Simulation summary

ScInO3 in R3c, (11-20) surface, 5.4 Å film
functional: vdW-DF-cx
ionization energy: 5.9 eV